When silver gold sulfide (AgAuS2) in C2/m, #12 is calculated with r2SCAN (remark: doubtful: the gap is so narrow that the bands may be crossed or inverted), the theoretical lowest direct band-gap energy E_dir is 0.995 eV.
We ran HISS on a (11-20) slab of cesium potassium gold arsenide (Cs3K2AuAs2) in R-3m, #166 (film thickness 14.9 Å) and found that its theoretical lowest direct band-gap energy E_dir is 0.830 eV.
When a two-dimensional structure of CdSbO2F in P21/m, #11 (2 layers thick) is calculated with LDA, the theoretical lowest direct band-gap energy E_dir is 2.125 eV.
When a (11-20) slab of zinc indium oxide (Zn2In2O5) in R3m, #160 (film thickness 5.2 Å) is calculated with HSEsol+SOC, the theoretical lowest direct band-gap energy E_dir is 2.236 eV.
When silver lead iodide (AgPbI3) in Cmc21, #36 is calculated with HSE06+D3(BJ), the theoretical lowest direct band-gap energy E_dir is 3.145 eV.
We ran HSE12 on the Al5PAsSb3(11-20) surface in R3m, #160 (film thickness 4.2 Å) and found that its theoretical lowest direct band-gap energy E_dir is 2.690 eV.
When the Ba2HgAsBi(100) surface in Cmc21, #36 (film thickness 9.5 Å) is calculated with HSE12, the theoretical lowest direct band-gap energy E_dir is 0.793 eV.
We ran HISS on a (001) slab of lanthanum gold sulfide (LaAuS2) in Pmma, #51 (film thickness 5.8 Å) and found that its theoretical lowest direct band-gap energy E_dir is 2.137 eV.
We ran HSE06 on the KCaClBr2(110) surface in Cmcm, #63 (film thickness 12.1 Å) and found that its theoretical lowest direct band-gap energy E_dir is 5.261 eV.
When the (100) surface of Sn2GeSi2 in C2/m (10.4 Å film, hydrogen-capped) is calculated with LDA, the theoretical lowest direct band-gap energy E_dir is 0.147 eV.
We ran r2SCAN on Al2PSb in R3m, #160 and found that its theoretical lowest direct band-gap energy E_dir is 0.952 eV.
We ran GW (G0W0 from r2SCAN) on a (110) slab of lead titanium oxide (Pb2Ti3O8) in C2/m, #12 (film thickness 5.3 Å) and found that its theoretical lowest direct band-gap energy E_dir is 5.522 eV.
When the (100) surface of RbNaSe in P4/nmm (12.0 Å film) is calculated with LDA, the theoretical lowest direct band-gap energy E_dir is 1.416 eV.
When tin silicide (SnSi3) in Pmmn, #59 is calculated with HISS+SOC, the theoretical lowest direct band-gap energy E_dir is 1.172 eV.
When gallium aluminum selenide (GaAlSe3) in R3c, #161 is calculated with GW (G0W0 from r2SCAN), the theoretical lowest direct band-gap energy E_dir is 1.344 eV.
When a two-dimensional structure of InGa5Te3Se3 in Cm, #8 (layer count 1) is calculated with HISS, the theoretical lowest direct band-gap energy E_dir is 2.649 eV.
When a two-dimensional structure of zinc tetracyanidoborate in P-3m1, #164 (2 layers thick) is calculated with HSE06+D3, the theoretical lowest direct band-gap energy E_dir is 6.523 eV.
We ran r2SCAN-L on In3Al2NP4 in Cm and found that its theoretical lowest direct band-gap energy E_dir is 0.743 eV.
When the RbGeF2Cl(010) surface in P21/m, #11 (film thickness 15.0 Å) is calculated with HISS, the theoretical lowest direct band-gap energy E_dir is 5.108 eV.
We ran r2SCAN on Al6PAs5 in C2 and found that its theoretical lowest direct band-gap energy E_dir is 1.806 eV.
When the NaPSe3(100) surface in P-1, #2 (film thickness 5.9 Å) is calculated with PBEsol+D3(BJ), the theoretical lowest direct band-gap energy E_dir is 1.573 eV.
We ran LDA on the Ba2TlPCl2(11-20) surface in P-6m2, #187 (film thickness 8.9 Å) and found that its theoretical lowest direct band-gap energy E_dir is 0.394 eV.
We ran HSE06 on the (001) surface of RbAuBr4 in P21/c (8.7 Å film) and found that its theoretical lowest direct band-gap energy E_dir is 2.603 eV.
We ran HSE12s on a two-dimensional structure of NbSe2IBr in P-1, #2 (4 layers thick) and found that its theoretical lowest direct band-gap energy E_dir is 1.840 eV.